DFT results

At the SCAN level, Ca4MgCdP2As2 in Cm (+0.5% biaxial strain in the (001) plane) shows a calculated lowest direct bandgap of 1.738 eV.

At the B1WC level, 36H-carborundum in P3m1, trigonal (uniaxial strain ε = +4.5% along [0001]) shows a calculated lowest direct bandgap of 3.942 eV. When unstrained SiC (3C, F-43m) is measured, the smallest direct gap is 6.0 eV (298 K).

At the HSE06+D3(BJ) level, C$_{32}$H$_{34}$N$_{2}$O$_{2}$S$_{2}$ in P$\bar{1}$, triclinic (at p = 3 GPa) (remark: doubtful: the cell isn't fully relaxed) shows a calculated lowest direct bandgap of 1.615 eV and a hole effective mass m$_{h}$* harmonically averaged over directions of 7.486 m0.

At the r2SCANh level, CsNa$_{4}$Cl$_{5}$ in Immm, orthorhombic shows a calculated lowest direct bandgap of 5.997 eV.

According to HSE12, C$_{8}$H$_{18}$N$_{2}$Te$_{4}$ in C2/m, monoclinic (biaxially strained by -1.5% in the (100) plane) has a calculated lowest direct bandgap of 2.120 eV and a hole effective mass m$_{h}$* harmonically averaged over directions of 0.941 m0.

At the HSE06+D3 level, TiZr$_{3}$S$_{4}$Se$_{4}$ in P3m1, trigonal (uniaxial [1$\bar{1}$00] strain of +1%, laterally clamped) shows a calculated lowest direct bandgap of 1.065 eV, an energy relative to the unstrained structure of 0.797 meV atom⁻¹ and a uniaxial stress (tension positive) of 1.239 GPa.

At the DFT-HSE06 level, CoI3 in C2/m (+1.6% uniaxial strain along [010], other dimensions held) shows a calculated lowest direct bandgap of 1.738 eV.

According to r2SCAN+D3(BJ), Zr$_{2}$SnSSe$_{5}$ in Cm, monoclinic (biaxially strained by +0.8% in the (001) plane) has a calculated lowest direct bandgap of 0.535 eV.

According to DFT-HSE06, BaBiSe$_{3}$ in P$\bar{1}$, triclinic (remark: doubtful: the k-points may have missed a band edge, or a crossing of bands) has a calculated lowest direct bandgap of 0.520 eV.

At the DFT-HSE06 level, M-fergusonite lutetium orthoniobate (lattice parameters set to DyNbO$_{4}$ values) shows a calculated lowest direct bandgap of 5.379 eV and a hole effective mass m$_{h}$* harmonically averaged over directions of 1.676 m0.

At the r2SCANh level, Ac$_{2}$SiI$_{2}$ in P$\bar{3}$m1, trigonal (biaxially strained by -1% in the (0001) plane) shows a calculated lowest direct bandgap of 0.876 eV.

According to HSE06+D3, Mg$_{2}$SOCl$_{2}$ in C2, monoclinic has a calculated lowest direct bandgap of 4.143 eV and a hole effective mass m$_{h}$* harmonically averaged over directions of 1.270 m0.

At the DFT-HSE06 level, K4WO5 in I4 (+2% biaxial strain in the (110) plane, other dimensions held) shows a calculated lowest direct bandgap of 4.548 eV, an energy relative to the unstrained structure of 3.054 meV atom⁻¹ and an average in-plane normal stress (+ tensile, − compressive) of 1.278 GPa.

At the r2SCANh level, PtTl$_{2}$F$_{6}$ in P$\bar{3}$m1, trigonal (uniaxial strain ε = +3% along [1$\bar{1}$00]) shows a calculated lowest direct bandgap of 3.610 eV and a median of the energy distribution of optical transitions of 8.200 eV.

At the r2SCAN+D3(BJ) level, γ-indium(II) selenide in R3m, rhombohedral (uniaxial strain ε = +1% along [1$\bar{1}$00]) shows a calculated lowest direct bandgap of 0.747 eV. Experimentally, unstrained InSe (rhombohedral, R3m) has a smallest direct gap of 1.35 eV.

According to DD-r2SCANH, Cs$_{4}$KCuO$_{2}$S in P4/mmm, tetragonal has a calculated lowest direct bandgap of 3.341 eV.

According to rVV10, n-butane (C$_{4}$H$_{10}$) (biaxially strained by -2.4% in the (001) plane) has a calculated lowest direct bandgap of 6.976 eV.

According to r2SCAN0, In$_{3}$GaP$_{3}$Sb in Cm, monoclinic (uniaxial strain ε = +3% along [010]) has a calculated lowest direct bandgap of 1.190 eV.

According to DFT-HSE06, barium hexafluorostannate in Fm-3m, No. 225 (-0.8% (111) biaxial strain) has a calculated lowest direct bandgap of 8.149 eV, an energy relative to the unstrained structure of 0.340 meV atom⁻¹ and an average in-plane normal stress (+ tensile, − compressive) of -0.220 GPa.

According to AM05, TlPbGeO3F in P-6m2 has a calculated lowest direct bandgap of 2.768 eV.

According to B3PW91, CCl3F3Si in C2/m has a calculated lowest direct bandgap of 8.259 eV.

At the DFT-PBEsol level, Cs3NaPd2H4 in Amm2 shows a calculated lowest direct bandgap of 0.565 eV.

At the GW (G0W0 from r2SCAN) level, W$_{2}$Mo$_{2}$SeTe$_{7}$ in P3m1, trigonal (uniaxial strain ε = +2% along [1$\bar{1}$00]) shows a calculated lowest direct bandgap of 0.770 eV.

According to DFT-HSE06, SnBi$_{2}$ZrO$_{6}$ in R3, rhombohedral (applied [0001]–[1$\bar{1}$00] shear of +3%) has a calculated lowest direct bandgap of 3.031 eV, an energy relative to the unstrained structure of -0.523 meV atom⁻¹ and a shearing stress (τ) of -0.099 GPa.

At the DFT-HSE06 level, Ga$_{2}$Al$_{2}$NP$_{3}$ in P3m1, trigonal (uniaxial strain ε = +1.5% along [0001]) shows a calculated lowest direct bandgap of 0.761 eV, an energy relative to the unstrained structure of 1.996 meV atom⁻¹ and a uniaxial stress (tension positive) of 2.652 GPa.

At the GW (G0W0 from HSE06) level, Mg3Ga2O6 in R3m shows a calculated lowest direct bandgap of 5.199 eV.

At the DFT-HSE06 level, KYbSe$_{2}$ (potassium ytterbium selenide) in P6$_{3}$/mmc, hexagonal (remark: 4f levels left out) shows a calculated lowest direct bandgap of 3.722 eV.

According to DFT-HSE06, ScCuOSe in R-3m has a calculated lowest direct bandgap of 1.976 eV.

According to DFT-HSE06, Cs$_{2}$N$_{3}$Br in P4/mbm, tetragonal has a calculated lowest direct bandgap of 5.285 eV.

According to DFT (LDA), Mg$_{6}$S$_{5}$Se in C2/m, monoclinic has a calculated lowest direct bandgap of 2.451 eV.

At the DD-PBE0 level, Cs$_{2}$PdHgBr$_{6}$ in I4/mmm, tetragonal (uniaxial strain ε = -3% along [100]) shows a calculated lowest direct bandgap of 2.466 eV.

According to HSE06+D3, C$_{8}$H$_{9}$NS in P$\bar{1}$, triclinic has a calculated lowest direct bandgap of 3.356 eV.